Compound  Space group  Functional  Result
CsRu2O5F  I41md  r²SCAN  magnetic moment 0.00 μB per atom
Ba2TiO4  P21/m  PBE  magnetic moment 0.00 μB per atom
SbAsO3  F-43m  PBE  computed direct gap Eg^dir 3.67 eV
HfZr2TaAl3  P-6m2  r²SCAN  magnetic moment 0.00 μB per atom
Sr2PI  P63/mmc  HSEsol  computed Eg 2.29 eV
BaBOF3  P41212  r²SCAN  ΔE vs. competing phases 7 meV/atom
Ba2Fe6O11  R3  PBE+U  formation energy from the elements -2.02 eV per atom
ThPt5Sn  R-3m  PBEsol  formation energy from the elements -0.78 eV per atom